Calculated properties

Compound & Symmetry & Theory & Mean electron mass [m_e] \\
\hline
mercury zirconium iodide HgZr$_{2}$I$_{4}$ & C2/m & r2SCAN+rVV10 & 0.89 \\
cesium erbium plutonium sulfide Cs$_{3}$Er$_{2}$PuS$_{6}$ & C2/m & r2SCAN+rVV10 & 12.00 \\
barium calcium osmium oxide BaCaOsO$_{6}$ & P312 & r²SCAN & 1.60 \\
Ra2SrSc2O6 & I4/mmm & r²SCAN & 1.50 \\
natisite-type lithium vanadyl silicate & - & r2SCAN+U & 13.00 \\
cesium potassium rhenium oxide CsKRe$_{2}$O$_{8}$ & R-3m & r²SCAN & 5.50 \\
C$_{10}$H$_{22}$Cl$_{4}$Cu$_{2}$N$_{2}$ & P2$_{1}$/c & r2SCAN+rVV10 & 1.70 \\
C$_{4}$H$_{4}$Al$_{2}$Br$_{6}$N$_{2}$ & P2$_{1}$/c & r2SCAN+rVV10 & 17.00 \\
C$_{16}$H$_{13}$FO$_{2}$S & P-1 & r2SCAN+rVV10 & 13.00 \\
TaV(PO$_{4}$)$_{3}$ & R3c & r2SCAN+U & 4.50 \\
sodium lanthanum iridium hydride Na$_{2}$LaIrH$_{8}$ & P-3m1 & r²SCAN & 0.92 \\
Ca2YAgTe4 & P2/m & r2SCAN+rVV10 & 0.40 \\